{"compound": "trigonal AlBN₂", "space_group": "P3m1", "system": "(0001) in-plane biaxial strain of +4.5%, no out-of-plane cell relaxation", "method": "DFT (PBEsol)", "average distance from each atom to its closest neighbor [Å]": 1.675, "shortest center-to-vertex distance in the B coordination polyhedron [Å]": 1.524, "maximum distance from B to its first-shell neighbors [Å]": 1.524}
{"compound": "manganese(II) telluride", "system": "two-dimensional structure, same cell size and shape as CuTe", "method": "DFT (PBEsol)", "average distance from each atom to its closest neighbor [Å]": 2.507, "thickness t measured between outermost atomic centres [Å]": 3.610, "mean distance between the manganese site and the 8 closest atoms [Å]": 2.552}
{"compound": "monoclinic ordered Sc₀.₆Ga₀.₂Al₀.₂N", "space_group": "Cm", "system": "same cell size and shape as In₃GaAlN₅", "method": "DFT (PBEsol)", "average distance from each atom to its closest neighbor [Å]": 2.117, "mean distance between the scandium site and the 5 closest atoms [Å]": 2.224}
{"compound": "monoclinic silicon(IV) sulfide", "space_group": "P2₁/c", "system": "(100) in-plane biaxial strain of +1.5%, no out-of-plane cell relaxation", "method": "PBE+D3(BJ)", "average distance from each atom to its closest neighbor [Å]": 2.141, "shortest center-to-vertex distance in the S coordination polyhedron [Å]": 2.139, "maximum distance from S to its first-shell neighbors [Å]": 2.152}